Computed values

gas-phase electron-impact dissociative ionization CaS + e⁻ → Ca⁺ + S + 2e⁻ by r2SCAN-D4//ωB97X-D3(BJ) (remark: not checked against measurements) → E_th (thermochemical, 0 K) 9.77 eV